First-principles data

Calculations on a Ga atom (bonded to 4 O at 1.81 to 1.85 Å) (the 2nd highest in coupling of 3 such) in a-Ga-Zn-O (cation ratio Ga:Zn = 5:1) (melt-quench model no. 6, without defects) with LAK on r²SCAN geometries (remark: such values missed their lab check; a learned potential made the glass) yield a gallium-71 quadrupolar coupling C_Q of -7.3 MHz.
With LAK on r²SCAN geometries, we obtain for a Ga atom (bonded to 4 O; 2.34 Å from the defect) at interstitial H (charge -1; as H on metal; nearest metals Ga at 1.6 Å, Zn at 2.1 Å, Ga at 2.3 Å, Ga at 2.9 Å and Ga at 3.1 Å) in amorphous Ga-Zn oxide (Ga:Zn = 2:1) (remark: such values missed their lab check; a learned potential made the glass; usually not the lowest form at this charge; includes a lasting rearrangement of the glass) a gallium-71 quadrupolar coupling C_Q of 23.0 MHz.